{"formula": "Sr2Pt4ZnAl3", "sg": "P-4m2", "xc": "DFT (r2SCAN)", "wavelength (dip in reflectance) [nm]": 700, "reflectance (dip in reflectance) [%]": 63}
{"formula": "La2PtCu5", "sg": "Cmcm", "xc": "DFT (r2SCAN)", "volume [Å³/atom]": 18.4}
{"formula": "Y2FeRhGa4", "sg": "Amm2", "xc": "DFT (r2SCAN)", "nearest neighbours (Ga–Ga) [Å]": 2.50, "nearest neighbours (Fe–Ga) [Å]": 2.56, "nearest neighbours (Rh–Ga) [Å]": 2.61, "nearest neighbours (Y–Rh) [Å]": 2.92, "nearest neighbours (Y–Fe) [Å]": 2.96}
{"formula": "Ca8Au2Bi", "sg": "C2/m", "xc": "DFT (r2SCAN)", "resistivity times mean free path along worst axis [×10⁻¹⁶ Ω m²]": 43.6}
{"formula": "PdCu2Ga8", "sg": "C2/m", "xc": "DFT (r2SCAN)", "absorption of a small sphere in water (400 to 700 nm) [μm²/μm³]": 8.1, "absorption of a small sphere in water (700 to 1350 nm) [μm²/μm³]": 1.8}
{"formula": "Y2AgS", "sg": "Cmcm", "xc": "DFT (r2SCAN)", "reflectance (450 nm) [%]": 30, "reflectance (550 nm) [%]": 55, "reflectance (633 nm) [%]": 66, "reflectance (650 nm) [%]": 67}
{"formula": "Mg3ZnGa2", "sg": "Cmmm", "xc": "DFT (r2SCAN)", "plasma frequency [eV]": 8.96, "rms Fermi velocity [×10⁵ m/s]": 13.1, "resistivity times mean free path [×10⁻¹⁶ Ω m²]": 8.34, "lowest plasma frequency [eV]": 8.79, "highest plasma frequency [eV]": 9.10, "resistivity times mean free path along best axis [×10⁻¹⁶ Ω m²]": 7.94}
{"formula": "NH4La(C2O4)(SO4)·H2O", "sg": "P2_1/c", "xc": "r2SCAN+rVV10", "shear modulus [GPa]": 15.5, "Young's modulus [GPa]": 41.6, "Poisson ratio": 0.34, "density [g/cm³]": 2.93, "hydrostatic bulk modulus [GPa]": 42.2, "universal anisotropy index": 3.0}
{"formula": "RbCeSn2Br8", "sg": "P-1", "xc": "r2SCAN+U", "magnetisation [T]": 0.025}
{"formula": "MoPd6Pt2", "sg": "C2/m", "xc": "DFT (r2SCAN)", "states at the Fermi level per eV per atom of its element (Mo 4d)": 1.00, "states at the Fermi level per eV per atom of its element (Pd 4d)": 0.63, "states at the Fermi level per eV per atom of its element (Pt 5d)": 0.68}
{"formula": "Fe2Pd8In", "sg": "C2/m", "xc": "DFT (r2SCAN)", "energy of formation [eV/atom]": -0.26}
{"formula": "C5H10", "sg": "P2_1/c", "xc": "r2SCAN+rVV10", "distance to the next valence band [eV]": 0.00}